Calculated properties

Q: What does LC-ωPBE-D3(BJ)/SMD//B3LYP-D4 give for the aqueous oxidation of the Si-Si bond of SiH(OSiH3)(SiH3)-SiH3 (a cluster model of silicon's native oxide) by peracetic acid (3 extra explicit H2O, [etchant] = 1 M, multistep oxidation pathway) (remark: this method missed its lab check; the change with temperature is unreliable)?
A: The log10 of the Eyring rate per bond in s⁻¹ (80 °C, 1 mol/L of etchant) is -4.3.

Q: What does PBE0-D3(BJ)/SMD//B3LYP-D4 give for aqueous acid attack by H3O⁺ on cluster-modeled InN (InCl2(H2O)-NH2) with hydrolytic In-N bond rupture (hydrolysis reaction, 3 additional explicit waters, etchant concentration 1 mol/L) (remark: this method missed its lab check; the change with temperature is unreliable; the metal has fewer neighbors than in many solids, so may react far more easily than its film; the metal may hold too few waters; ωB97M-V's barriers on metals are below measured ones)?
A: The log10 of the Eyring rate per bond in s⁻¹ (80 °C, 1 mol/L of etchant) is 4.0 and the log10 of the Eyring rate per bond in s⁻¹ (160 °C, 1 mol/L of etchant) is 5.6.

Q: What does r2SCAN-D4/SMD//B3LYP-D4 give for SiF3-H oxidation at the Si-H bond (oxidant: HO2⁻, solvent: water) (3 extra explicit H2O, [etchant] = 1 M, multistep oxidation pathway) (remark: this method missed its lab check; the change with temperature is unreliable)?
A: The log10 of the Eyring rate per bond in s⁻¹ (80 °C, 1 mol/L of etchant) is 8.8.

Q: What does LC-ωPBE-D3(BJ)/SMD//B3LYP-D4 give for the aqueous cleavage of the Si-N bond of Si(NHSiH3)2(NH2)-NHSiH3 (a cluster model of silicon nitride) by water (3 further explicit waters, in pure water, associative path) (remark: this method missed its lab check; the change with temperature is unreliable; ωB97M-V's Si-N barriers are far below those from measured etch rates)?
A: The log10 of the Eyring rate per bond in s⁻¹ (80 °C, in pure water) is -0.9 and the log10 of the Eyring rate per bond in s⁻¹ (160 °C, in pure water) is 0.0.

Task: estimate the r2SCAN-D4/SMD//B3LYP-D4 result for OH⁻ attack on an InCl2(H2O)-PH2 cluster representing InP with In–P bond rupture in aqueous medium (hydrolysis reaction, 3 additional explicit waters, etchant concentration 1 mol/L) (remark: this method missed its lab check; the change with temperature is unreliable; the metal has fewer neighbors than in many solids, so may react far more easily than its film; the metal may hold too few waters; ωB97M-V's barriers on metals are below measured ones).
Answer: log10 of the Eyring rate per bond in s⁻¹ (80 °C, 1 mol/L of etchant) 0.5

Q: What does PBE0-D3(BJ)/SMD//B3LYP-D4 give for the aqueous cleavage of the Si-Cl bond of Si(OSiH3)(OH)2-Cl (a cluster model of SiO2 with leftover Cl) by F⁻ (plus 3 explicit H2O, etchant conc. 1 M, proceeding associatively) (remark: this method missed its lab check; the change with temperature is unreliable)?
A: The log10 of the Eyring rate per bond in s⁻¹ (80 °C, 1 mol/L of etchant) is 6.6.

Task: estimate the ωB97M-V/C-PCM//B3LYP-D4 result for aqueous acid attack by H3O⁺ on cluster-modeled SiO2 (Si(OH)3-OSi(OH)3) with hydrolytic Si-O bond rupture (no further explicit waters, etchant at 1 mol/L, associative path) (remark: this method missed its lab check; the change with temperature is unreliable; with so few waters the separated reactants lie too high, so the etchant seems too reactive).
Answer: log10 of the Eyring rate per bond in s⁻¹ (80 °C, 1 mol/L of etchant) 1.4 and log10 of the Eyring rate per bond in s⁻¹ (160 °C, 1 mol/L of etchant) 3.7

Q: What does PBE0-D3(BJ)/SMD//B3LYP-D4 give for the aqueous cleavage of the Si-H bond of Si(GeH3)2(SiH3)-H (a cluster model of SiGe) by HF2⁻ (3 further explicit waters, etchant at 1 mol/L, associative path) (remark: this method missed its lab check; the change with temperature is unreliable)?
A: The log10 of the Eyring rate per bond in s⁻¹ (80 °C, 1 mol/L of etchant) is -2.1.